Crystal & System & Method & Remark & Ga 1s binding energy shift in the initial-state approximation, relative to the Ga mean in the pristine film [eV] & Ga 1s BE shift (initial state only, same atom, defective minus pristine) [eV] \\
\hline
a-InGaZnO$_4$ (low density, 5.24 g/cc) & Ga atom (bonded to 4 O; 2.24 Å from the defect) at an O vacancy (charge +2; the missing O was bonded to 1 In and 2 Ga; nearest metals Ga at 1.9 Å, Ga at 2.2 Å, In at 2.7 Å, Ga at 3.2 Å and Zn at 3.5 Å) & DFT-r2SCAN & not checked against measurements; a learned potential made the glass; without the cell's charged background, about 0.2 eV higher per unit of positive charge; with the core hole its sign may differ & 0.40 & 0.56 \\